* Ga<sub>2</sub>NTi<sub>3</sub> (P4<sub>1</sub>32), phosphorus substitutional on nitrogen, 1 out of 4: PET-MAD-S 1.6 (machine-learned potential) substitutional energy 1.53 eV
* CoW (R-3m), (10-10) slab, slab thickness = 6.2 Å: r2SCAN work function 4.67 eV
* CdO<sub>2</sub>Zn (Pna2<sub>1</sub>), (100) slab, slab thickness = 11.8 Å: optPBE-vdW conduction band minimum below the vacuum level 5.20 eV
* Cu<sub>2</sub>InS<sub>2</sub>Se (Cc), arsenic substitutional on selenium, 1 out of 6: PBEsol substitutional energy 1.02 eV
* AsFe<sub>3</sub> (P6<sub>3</sub>/mmc), (0001) slab, slab thickness = 10.5 Å: PBEsol surface energy γ 1.43 J m-2
* NiO2, F substituting for O in a sheet, 1 in 24: r2SCAN+rVV10 total magnetization of the cell 1 μ_B
* Al<sub>5</sub>Co<sub>4</sub>Rh (P4/mmm), (101) slab, slab thickness = 11.2 Å: HSE06 electronic density of states near the Fermi level (within about 0.2 eV) 0.231 states/eV per atom, spin polarization P close to the Fermi level 7.64 %, maximum local spin moment 1.980 μ_B
* Co6Al3Ga5 (Pm): HSE06 (remark: doubtful: it includes the strain energy of another functional's geometry) heat of formation -0.13 eV/atom
* Cu<sub>2</sub>Ni<sub>5</sub>Ru (Immm): SevenNet-l3i5 (machine-learned potential) volume 11.5 Å³/atom
* FeCo3Ge (Cmcm), (001) surface, 7.9 Å film: MS-B86bl net magnetic moment μ 1.52 μB/atom
* TaV2N (C2/m), (001) surface, 8.4 Å film: r2SCAN (remark: doubtful) electronic density of states near the Fermi level (within about 0.2 eV) 0.568 states/eV per atom, spin polarization P close to the Fermi level -4.93 %, maximum local spin moment 2.183 μ_B
* MgZnSe2 (Pna21): PET-OMat-S (machine-learned potential) bulk modulus B<sub>0</sub> 50 GPa